First-principles data

We ran SG4 on Zn substituting for Al (site 2 of 3) in Al₃Ga₂AsSb₄ (P1, #1) (1-in-12 replacement) and found that its calculated widest gap near the Fermi level is 0.366 eV and its calculated gap between filled and empty levels is 0.000 eV.

When Pd substituting for Cu in Cu2HgSiSe4 (Pmn21) (1 in 8) is calculated with r²SCAN, the calculated gap between filled and empty levels is 0.000 eV.